DFT results

| Formula | Case | Functional | Remark | Gibbs energy of the reactant complex relative to the separated reactants (25 °C) [kJ/mol] | Gibbs energy of the first transition state relative to the separated reactants (Si-O forms, 25 °C) [kJ/mol] | Gibbs energy of the first intermediate relative to the separated reactants (adduct, 25 °C) [kJ/mol] | Gibbs energy of the second intermediate relative to the separated reactants (adduct, 25 °C) [kJ/mol] | Gibbs energy of the third transition state relative to the separated reactants (Si-O breaks and H transfer, 25 °C) [kJ/mol] | Gibbs energy of the product complex relative to the separated reactants (25 °C) [kJ/mol] |
|---|---|---|---|---|---|---|---|---|---|
| Si–O bond cleavage in SiF$_{3}$-OPO(OH)$_{2}$ (phosphosilicate glass model cluster) via acidic hydrolysis with aqueous H$_{3}$O⁺ | 3 further explicit waters, etchant at 1 mol/L, associative path | ωB97M-V/SMD//B3LYP-D4 | this method missed its lab check; probably too high, as the hydronium must stay beside the bond | 13.9 | 26.8 | 12.8 | -3.5 | 26.2 | 8.4 |